Calculated properties

| compound | space group | system | theory | remark | result |
|---|---|---|---|---|---|
| Ge-I | - | Bi-C pair (BiGe–CGe), in its lowest form at each charge | hybrid DFT (HSE06) | - | relaxation volume (charge 0) -7.5 Å³; slope of the formation energy with tensile biaxial strain in the (001) plane (charge 0) 44 meV/%; slope of the formation energy with tensile strain under uniaxial stress along [110] (charge 0, minimum over orientations) -14 meV/%; slope of the formation energy with tensile strain under uniaxial stress along [110] (charge 0, maximum over orientations) 58 meV/% |
| Rh | No. 225 | (111) cleavage through a layer of substitutional Pb on Rh sites, 4.0 Pb per nm² or 1 per 4 primitive cells of the plane, neutral cell, cut between atomic planes 2.19 Å apart | DFT (r2SCAN) | r2SCAN probably overstates the clean faces' magnetism | rigid separation energy (rigidly separated, far apart) 3.625 J/m² |
| planar-constrained hexagonal h-Al0.67Sc0.33N with 8.33% of the cations replaced by Zn and 8.33% by Si | - | stress-free, one quasi-random Al24Sc16Si4Zn4N48 cell | DFT (LDA) | not checked against measurements | energy relative to the wurtzite phase 70.8 meV per formula unit |
| zinc-blende SiGe | - | interstitial vanadium, an ordered alloy, charge +2, spin 3/2, about Td symmetry | DD-PBE0 on HSE06 geometries | - | net spin on all the Ge atoms 0.56 electrons; net spin on all the Si atoms 0.19 electrons; net spin on all the V atoms 2.25 electrons |
| bare Ru(0001) surface | - | band of the C-H stretch of CH bonded to two C and two Ru (2 modes per cell) at the reacting site after the step RuCp2 → C10H9Ru* + H* (RuCp2 dissociates at a C-H bond of a ring), 1.0 nm² cell | rev-vdW-DF2 | not checked against measurements; the product may have lower forms | infrared intensity (per cell, field normal to the surface) 0.3 km/mol |
| reaction N2* → 2 N* on Si-terminated NbSi2(10-12) precovered with 5.9 N per nm² | - | 1.53 nm² cell | harmonic transition-state theory on optB88-vdW//rev-vdW-DF2 | the same calculation in rev-vdW-DF2 missed its lab check on clean surfaces' barriers; the surface itself rearranges; the layer rearranges into a lower form than its reference; counts from the reactant's rearranged layer | log10 of the forward rate constant in s⁻¹ (200 °C) 5.8; log10 of the forward rate constant in s⁻¹ (300 °C) 7.1; log10 of the forward rate constant in s⁻¹ (400 °C) 8.0; log10 of the backward rate constant in s⁻¹ (300 °C, per site at unit coverages) -4.2 |
| indium gallium zinc oxide InGaZnO4 | No. 10 | Zn-vacancy pair (ZnGa–VGa), with its cations ordered, net spin 3 μB at charge +1 and 2 μB at charge 0, in a metastable form at charge +1 | HSE06 + one-dimensional multiphonon theory | the same atoms are lower as another defect; the carrier changes its orbital on the way; from an extrapolated curve; other routes probably dominate; depends on where the coupling is taken; such values missed their lab check badly, and real capture can be far faster | direct multiphonon capture cross-section at 300 K (electron capture at charge +1) 5.4e-22 cm²; direct multiphonon capture cross-section at 150 K (electron capture at charge +1) 1.2e-23 cm²; direct multiphonon capture cross-section at 450 K (electron capture at charge +1) 9.2e-21 cm²; direct multiphonon capture coefficient at 300 K (electron capture at charge +1) 1.3e-14 cm³/s; activation energy of the capture cross-section near 300 K (electron capture at charge +1) 0.18 eV |
| bare Pd(111) | - | C atom (in C2H5; bonded to 2 H and C, and to Pd of the surface; one of 2 alike) of reacted AlEt3 (split into C2H5Al (on Pd) and 2 × C2H5 (on Pd)), coverage 0.95 per nm² | r2SCAN ΔSCF on r2SCAN+rVV10 geometries | its lab check passed, but had no case like this; other products may be lower | core-level C 1s binding energy (from the Fermi level, calibrated to one measured line) 283.18 eV |